[r2SCAN] Ta5Nb3O12 (P1), (001) surface: E_surf = 1.08 J m⁻²
[r2SCAN] potassium bismuth niobium oxide K2BiNbO6 (Fm-3m, #225), (211)-oriented surface: E_surf = 0.79 J m⁻²
[r2SCAN] Mg3SiB4 (P-6m2), (0001) surface: E_surf = 0.98 J m⁻²
[r2SCAN+rVV10] intermetallic Cs2BaIr(021) (Cmcm, #63): E_surf = 0.19 J m⁻²
[r2SCAN] 3R-Nb2CS2(0001): E_surf = 0.04 J m⁻²
[r2SCAN] Zn2GaO2N(11-20) (P3m1, #156): E_surf = 1.46 J m⁻²
[r2SCAN] indium sulfide In3S4 (R-3m, #166), (0001)-oriented surface: E_surf = 0.03 J m⁻²
[r2SCAN] kagome Fe3Sn2 (R-3m), (0001) surface (remark: perhaps lowered by a distortion): E_surf = 0.93 J m⁻²
[r2SCAN+rVV10] Cs3RbTe3S3(010) (P1, #1) (remark: perhaps lowered by a distortion): E_surf = 0.36 J m⁻²
[r2SCAN] Ta2BeB2 (P4/mbm), (110) surface: E_surf = 2.97 J m⁻²
[r2SCAN+rVV10] thallium neodymium oxide TlNdO3 (R-3, #148), (01-12)-oriented surface: E_surf = 1.07 J m⁻²
[r2SCAN] intermetallic NbCoPb(100) (F-43m, #216), spin-unpolarized (remark: may be polar): E_surf = 2.16 J m⁻²
[r2SCAN] calcium magnesium silicide Ca3Mg6Si5 (P63/m, #176), (20-23)-oriented surface: E_surf = 0.98 J m⁻²
[r2SCAN+rVV10] C49 titanium disilicide(130): E_surf = 1.97 J m⁻²
[r2SCAN+U] rubidium iron fluoride RbFeF6 (R-3, #148), (11-20)-oriented surface: E_surf = 0.12 J m⁻²
[r2SCAN+rVV10] Si3B4O12(001) (P1, #1): E_surf = 0.76 J m⁻²
[r2SCAN] BaThTe3 (Pnma), (201) surface: E_surf = 0.36 J m⁻²
[r2SCAN] intermetallic Zr6Ti2Re(203) (C2/m, #12): E_surf = 1.80 J m⁻²
[r2SCAN] TaBP2O9(112) (I-4c2, #120): E_surf = 1.17 J m⁻²
[r2SCAN] thallium zirconium selenide Tl2ZrSe3 (P21/m, #11), (001)-oriented surface: E_surf = 0.11 J m⁻²
[r2SCAN+rVV10] strontium gallium germanide Sr4Ga8Ge15 (I-42m, #121), (110)-oriented surface (remark: may be polar): E_surf = 1.01 J m⁻²
[LDA] Mo2C (Pbcn), (110) surface: E_surf = 3.37 J m⁻²
[r2SCAN+rVV10] Be2GeSiN4(112) (I-4, #82) (remark: may be polar): E_surf = 3.36 J m⁻²
[r2SCAN] intermetallic VW4Mo4(011) (Fmmm, #69): E_surf = 3.44 J m⁻²
[r2SCAN] La13Bi11O24Se12(311) (Amm2, #38): E_surf = 0.81 J m⁻²
[r2SCAN] calcium aluminum titanium nitride CaAlTiN3 (Cmcm, #63), (152)-oriented surface (remark: perhaps lowered by a distortion): E_surf = 0.86 J m⁻²
[PBEsol] Hf2TiPt2AuZn3(130) (Cmcm, #63): E_surf = 1.69 J m⁻²
[r2SCAN+D4] SbTeI (antimony telluride iodide) (Pnma, #62), (103)-oriented surface: E_surf = 0.22 J m⁻²
[r2SCAN] titanium tantalum carbide TiTa13C7 (P3, #143), (0001)-oriented surface: E_surf = 3.09 J m⁻²
[r2SCAN] NaAlSi6O(CN2)4N6(100) (P1, #1): E_surf = 1.23 J m⁻²
[r2SCAN+rVV10] intermetallic In4Ga3Al(101) (I4/mmm, #139): E_surf = 0.54 J m⁻²
[r2SCAN+rVV10] sodium palladium phosphide Na2PdP2 (Cmcm, #63), (110)-oriented surface: E_surf = 0.39 J m⁻²